Task: estimate the HSE06 result for a substitutional bromine impurity at the oxygen site in bixbyite In₂O₃ (space group Ia3̄) (charge +2, spin 1/2, about C1 symmetry, nucleus: In with 6 O at 2.13 to 2.28 Å, 2.28 Å from the atom with the most spin) (remark: the isotropic part lacks core polarization).
Answer: isotropic part of the ¹¹⁵In hyperfine interaction -57.4 MHz and axial component of the ¹¹⁵In hyperfine tensor, (A∥ − a_iso)/2 -1.93 MHz

Task: estimate the HSE06 result for the complex formed by a substitutional nitrogen impurity at the phosphorus site and the indium vacancy in zinc-blende InP (space group F4̄3m) (charge -2, spin 1/2, about Cs symmetry, nucleus: In with 4 P at 2.53 to 2.60 Å, 6.37 Å from the atom with the most spin, mean of 2 alike) (remark: the isotropic part lacks core polarization).
Answer: isotropic part of the ¹¹⁵In hyperfine interaction 36.7 MHz and axial component of the ¹¹⁵In hyperfine tensor, (A∥ − a_iso)/2 3.52 MHz